DFT results

formula, symmetry, system, theory, remark, result
monoclinic HfO2, No. 14, "O self-interstitial complexed with the H interstitial, net spin 1 μB at charge +2 and 0 μB at charge +1, in a metastable form at charge +2", DD-r2SCAN, the pair isn't bound at some charges; one charge is only metastable; such values missed their lab check, vertical emission energy if radiative (electron capture at charge +2) 4.73 eV
(101) face of alpha-cristobalite SiO2 carrying 4.9 hydroxyls per square nanometre as single silanols, -, "C atom (in C7H5O2Ru; bonded to H, 2 C and Ru; one of 5 alike) of the adsorbed product of the step O-H* + RuCpEt(CO)2 → O-Ru(C5H5)(CO)2* + C2H6, coverage 0.61 per nm²", PBEsol ΔSCF on r2SCAN+rVV10 geometries, not checked against measurements; the product may have lower forms, "core-level C 1s binding-energy shift (relative to C bonded to H, 2 C and Ru in gaseous RuCpEt(CO)2) 0.54 eV"
the gas-phase protolysis SiH2Cl2 + H2 → SiH3Cl + HCl, -, -, transition-state theory with Eckart tunneling on PW6B95-D3(BJ)//ωB97X-D3(BJ), the same calculation in ωB97M-V missed its lab check on rates, "log10 of the rate constant in cm³ molecule⁻¹ s⁻¹ (100 °C, high-pressure limit) -41.6; log10 of the rate constant in cm³ molecule⁻¹ s⁻¹ (200 °C, high-pressure limit) -35.3; log10 of the rate constant in cm³ molecule⁻¹ s⁻¹ (300 °C, high-pressure limit) -31.2; log10 of the rate constant in cm³ molecule⁻¹ s⁻¹ (400 °C, high-pressure limit) -28.2"
the reaction Al(Me-amd)(C2H5)2* → Al(Me-amd)(C2H5)* + C2H5* on Al-terminated Ni2Al3(10-11), -, "Me-amd: N,N'-dimethylacetamidinate", rev-vdW-DF2, this method puts whole depositions too far uphill, reaction energy (each species adsorbed separately) -0.83 eV
carbon-doped GaAlAs2 (P-4m2) containing 6.8×10²⁰ cm⁻³ of substitutional C_Al (6.25% of that sublattice), -, "ordered alloy, periodic array of neutral dopants, at the undoped r2SCAN lattice, no spin-orbit coupling", LAK on r2SCAN geometries, not checked against measurements, share of the conduction band edge on C 1.9 %; spin splitting of the conduction band edge (minority minus majority) 0.026 eV
"OH- and H-passivated Ge(100)-2×1 (one of each per dimer, OH lining one side of the row and H the other)", -, "Zr atom (in C6H18N3Zr; bonded to 3 N, and to O of the surface) of the adsorbed product of the step O-H* + Zr(NMe2)4 → O-Zr(NMe2)3* + HNMe2, coverage 0.78 per nm²", HSE06 ΔSCF on r2SCAN+rVV10 geometries, not checked against measurements; the product may have lower forms; less sure for a transition metal in a compound, core-level Zr 3d5/2 binding-energy shift (relative to Zr bonded to 4 N in gaseous Zr(NMe2)4) -0.14 eV
Sn adatom on bare GaN(10-10), -, -, transition-state theory on r2SCAN+rVV10, this method missed its lab check on barriers; the program warned about an electronic state, rate per path of hopping in the second easiest direction (25 °C) 6.2e-12 s⁻¹; rate per path of hopping in the second easiest direction (100 °C) 3.5e-07 s⁻¹; rate per path of hopping in the second easiest direction (250 °C) 0.092 s⁻¹; rate per path of hopping in the second easiest direction (400 °C) 93 s⁻¹
c-In2O3, -, "O self-interstitial complexed with In-site Hf, charge 0, spin 1/2, on the In site with 6 O at a mean 2.19 Å, about C1 symmetry, nucleus: In with 6 O at 2.12 to 2.27 Å, 2.58 Å from the atom with the most spin", PBEsol on HSE06 geometries, "this charge is never the stable one; the sign means little, as η is near 1", quadrupole coupling eQVzz/h of ¹¹⁵In -150 MHz
ordered Hf0.5Zr0.5O2, No. 7, "Hf-site W complexed with O-site F, polar orthorhombic phase, Hf and Zr in alternate (001) planes, charge -1, spin 1, on the O site with 2 Hf and 1 Zr at a mean 2.11 Å, about C1 symmetry, nucleus: O with 1 W at 2.05 Å, 1 Hf at 2.11 Å and 2 Zr at 2.13 to 2.22 Å, 2.05 Å from the atom with the most spin", HSE06, -, principal ¹⁷O hyperfine value (smallest in size) -0.42 MHz; principal ¹⁷O hyperfine value (middle in size) -3.04 MHz; principal ¹⁷O hyperfine value (largest in size) 7.18 MHz; core-polarization part of the isotropic ¹⁷O hyperfine coupling 1.47 MHz
"homoepitaxial Ru adatom at the A step of Ru(0001) (square microfacet, W in every third edge site)", -, -, transition-state theory on PBEsol, the same calculation in r2SCAN+rVV10 missed its lab check on barriers; the added element's arrangement is assumed, rate per path of hopping along the step's foot (25 °C) 4.9e-11 s⁻¹; rate per path of hopping along the step's foot (100 °C) 2.1e-06 s⁻¹; rate per path of hopping along the step's foot (250 °C) 0.40 s⁻¹; rate per path of hopping along the step's foot (400 °C) 340 s⁻¹
Nb 4-atom cluster supported on TiN(111) with a complete O layer occupying the next layer of N sites, -, "lowest form found, unreacted with the surface", r2SCAN+rVV10, this method missed its lab check; rests on an intact structure that is metastable against reacting with the surface; an idealized termination, binding energy per atom against isolated adatoms (positive if bound) -0.08 eV; energy to detach one atom as an isolated adatom 0.20 eV; energy per atom relative to the bulk metal 1.89 eV; binding energy per atom against free atoms (positive if bound) 4.87 eV
GaAs, -, "Pt interstitial, net spin 1 μB at charge +1 and 0 μB at charge 0", r2SCAN, "from an extrapolated curve; such barriers missed their lab check, and real ones can be far lower", classical capture barrier from the configuration-coordinate curves (hole capture at charge 0) 0.00 eV; Marcus capture barrier (hole capture at charge 0) 0.00 eV
ferroelectric o-phase (Pca21) Hf0.5Zr0.5O2 (001) layer between two grounded Ti-terminated TiN (111) contacts, -, "8 cation planes thick, ordered alloy, rock-salt TiN strained to fit the film, abrupt single-domain model, polarization counted from cubic fluorite, polarized from bottom to top, with one O vacancy between cation planes 2 and 3 from the bottom, on a site that is threefold in the bulk, one per 79 Å², neutral cell", RPBE on r2SCAN+rVV10 geometries, not checked against measurements; the film became distorted at an interface, "vacancy formation energy (relative to O2 at 0 K, uncorrected) 5.75 eV"
"atomic N adsorbed on diamond(111), with one H on each top C atom", -, coverage 1.14 per nm², rev-vdW-DF2//r2SCAN+rVV10, "not checked against measurements; at best metastable, as a reacted form is lower in r2SCAN+rVV10", adsorption energy (negative if bound) -0.12 eV; adsorption energy (against half a free N2 molecule) 5.04 eV
clean AlN(10-10) surface, -, "surface Al atom (bonded to 3 N, and to F of the adsorbate; 0.1 Å below the adsorbate-free surface's top heavy atom) beside intact adsorbed hexafluorobutadiene, coverage 1.08 per nm²", PBEsol ΔSCF on r2SCAN+rVV10 geometries, "its lab check passed, but had no case like this; its calibration, in a metal, may not carry over; at best metastable, as a reacted form is lower", "core-level Al 2p3/2 binding energy (from the vacuum level of the adsorbate-free surface, calibrated to one measured line) 78.20 eV"
Al2O3/Al0.25Ga0.75N(0001) interface, -, Ga atom (bonded to 3 N at 1.87 to 1.88 Å; 2.4 Å from the defect's centre; 3.3 Å into the Al0.25Ga0.75N from the interface at the Ga face (0001) of Al0.25Ga0.75N) at an N vacancy (charge +3; 4.0 Å into the Al0.25Ga0.75N from the interface at the Ga face (0001) of Al0.25Ga0.75N) in a stack, r2SCAN ΔSCF on HSE06 geometries, atoms' shifts narrowly missed their lab check; one small model of the interface; the glass has partly ordered, core-level Ga 2p binding-energy shift (relative to the mean line inside the Al0.25Ga0.75N without the defect) 2.01 eV
the gas-phase dissociation GeMe3(dmp) → GeMe3 + dmp, -, dmp: 3-dimethylaminopropyl, ωB97M-V//ωB97X-D3(BJ), not checked against measurements, bond dissociation energy at 0 K 3.34 eV
gas-phase CH3OH activation by IrCl(CO)3 through oxidative addition to yield IrH(CH3O)Cl(CO)3, -, -, transition-state theory with Eckart tunneling on PW6B95-D3(BJ)//ωB97X-D3(BJ), the same calculation in ωB97M-V missed its lab check on rates; may be far slower at low pressure, "log10 of the rate constant in cm³ molecule⁻¹ s⁻¹ (100 °C, high-pressure limit) -38.3; log10 of the rate constant in cm³ molecule⁻¹ s⁻¹ (200 °C, high-pressure limit) -33.3; log10 of the rate constant in cm³ molecule⁻¹ s⁻¹ (300 °C, high-pressure limit) -29.9; log10 of the rate constant in cm³ molecule⁻¹ s⁻¹ (400 °C, high-pressure limit) -27.5"
Mo, No. 229, "ordered alloy with Pb substituting for 1 of 16 Mo atoms, neutral Mo15Pb cell of symmetry Pm-3m, in tension along [100], other stresses relaxed", r2SCAN, not checked against measurements; earlier instabilities weren't tested, ideal tensile strength (first peak of the true stress) 22.1 GPa; engineering tensile strain at the peak stress 12.5 %; change in the ideal tensile strength from the pure host's -30.0 %
amorphous In-Zn oxide (In:Zn = 2:1), -, "In atom (bonded to 5 O at 2.07 to 2.23 Å) (the higher in coupling of 2 such), defect-free, quenched sample 5", LAK on r2SCAN geometries, "such values missed their lab check, which had only other elements; a learned potential made the glass", quadrupole coupling C_Q of ¹¹⁵In -201 MHz
CuAu-I ordered In0.5Ga0.5As, No. 115, "Ga-site Zn complexed with In-site Sn, an ordered alloy, in its lowest form at each charge", HSE06, not checked against measurements, lowest principal value of the elastic dipole (positive if it expands the crystal) (charge 0) -0.6 eV; middle principal value of the elastic dipole (positive if it expands the crystal) (charge 0) 0.4 eV; highest principal value of the elastic dipole (positive if it expands the crystal) (charge 0) 0.6 eV
Au, Fm-3m, "Cu migration by the vacancy mechanism, on Au's site, paired with a vacancy of Au", PBEsol on r2SCAN geometries, not checked against measurements, migration barrier (in all three dimensions) 0.65 eV; top of the highest hop in which the guest moves (above the lowest guest-vacancy pair) 0.65 eV; solute-vacancy binding energy (positive if they attract) 0.02 eV
SiMe3Cl adsorbed on bare IrO2(110), -, "coverage 0.83 per nm², intact", rev-vdW-DF2, "the same calculation in r2SCAN+rVV10 missed its lab check; the thin slab distorts; at best metastable, as a reacted form is lower in r2SCAN+rVV10", adsorption energy (negative if bound) -1.85 eV
reaction Al(CH3)(Cp)* → Al(Cp)* + CH3* on Al/Cu-terminated η2-CuAl(001) (axes b < c < a), -, -, rev-vdW-DF2, this method puts whole depositions too far uphill, reaction energy (each species adsorbed separately) 0.01 eV